Computed values

| Compound | Symmetry | Case | Theory | Remark | Result | experiment |
|---|---|---|---|---|---|---|
| orthorhombic Ir3Sc2Si2 | #55 | - | DFT (r2SCAN) | - | formation energy per atom -1.05 eV per atom | - |
| orthorhombic Hg3Na5 | #55 | - | DFT (PBE) | - | formation energy per atom -0.21 eV per atom | - |
| monoclinic In2Te3 | #12 | - | r²SCAN+rVV10 | - | formation energy per atom -0.38 eV per atom | In2Te3 (F-43m): formation enthalpy -47 kcal/mol, or -0.408 eV/atom (298 K) |
| orthorhombic SnNi2Ce2 | #71 | - | DFT (PBE) | - | volume per atom 20.9 Å3/atom | - |
| cubic KBH4 | #223 | - | DFT (r2SCAN) | - | optical dielectric constant calculated with r2SCAN 1.79 | - |
| KAlTe2 | I-42d | - | r²SCAN+rVV10 | - | total magnetic moment per atom 0.00 μ_B/atom | - |
| cubic Mn3La4I | #229 | - | DFT (PBE) | - | largest local moment 3.78 Bohr magnetons; saturation magnetic polarisation J_s 0.48 T; Fermi-level spin polarization magnitude 55 %; E(lowest non-FM order) − E(FM) 40.5 meV per magnetic atom | - |
| rock-salt TlCl | Fm-3m | - | HSEsol | - | formation energy per atom -1.01 eV per atom | TlCl (Pm-3m): formation enthalpy -204.9 kJ/mol (298 K) |
| monoclinic MnNi2Li3O6 | #5 | - | r²SCAN+U | - | density 4.79 g/cm3; E_compound − E_competing phases 28 meV per atom | - |
| hexagonal Ga2RhMg3Ho3 | #189 | element: H | DFT (r2SCAN) | 4f levels left out | mean binding energy of hydrogen in the interstices 0.64 eV per atom; volume expansion upon H insertion 1.8 %; decomposition energy after filling with hydrogen (negative if stable) 53 meV per atom; absolute value of the volume change per inserted hydrogen atom 1.2 Å3; average binding energy of inserted H 0.64 eV | - |
| L12 Ni3Co | #221 | - | DFT (r2SCAN) | - | volume per atom 10.6 Å3/atom | - |
| monoclinic Mn2OF2 | #9 | - | r²SCAN+U | - | total magnetic moment per atom 0.00 μ_B/atom | - |